## wurtzite magnesium selenide (P63mc), -2.25% uniaxial deformation along [11-20]
GLLB-SC results
CBM effective mass: 0.24 m0

## tetragonal SZO (I4/mcm)
HSE06 results
CBM effective mass: 0.64 m0

## Ga4Se3S (P63mc)
r²SCAN+D3(BJ) results
remark: doubtful
CBM effective mass: 0.18 m0

## CuNa5O2Te (P4/mmm), +2.4% [100]/[001] shear strain
PBEsol results
CBM effective mass: 0.47 m0

## Pb3S3SeSn (R3m)
TASK results
remark: doubtful
CBM effective mass: 0.20 m0

## SSe5Sn2Ti (P3m1)
SCAN results
remark: doubtful
CBM effective mass: 0.81 m0

## Cs2AgBiBr6 (Fm-3m), +2.4% biaxial strain in the (001) plane
LDA results
CBM effective mass: 0.27 m0

## C2H12N12O4 (C2/c), at 3 GPa
TASK results
CBM effective mass: 7.90 m0

## AsCa2I (P3m1)
LDA results
CBM effective mass: 0.67 m0

## SiSn (I-4), (001) in-plane biaxial strain of +0.8%
LDA results
CBM effective mass: 0.12 m0

## sulfur (P3221), (11-20) in-plane biaxial strain of +1.5%
r²SCAN+D3(BJ) results
remark: doubtful
CBM effective mass: 0.60 m0

## nickel tungstate (P2/c)
PBEsol results
CBM effective mass: 0.84 m0

## S7Sb4Si (P-3m1)
rev-vdW-DF2 results
remark: doubtful: the gap is so narrow that the bands may be inverted
CBM effective mass: 0.21 m0

## BrI3In2La2O4 (I4mm)
rev-vdW-DF2 results
CBM effective mass: 0.36 m0

## HfSn3O8 (C2/m)
revTPSS results
CBM effective mass: 0.27 m0

## HfS6Zr2 (C2/m)
GLLB-SC results
remark: doubtful
CBM effective mass: 0.71 m0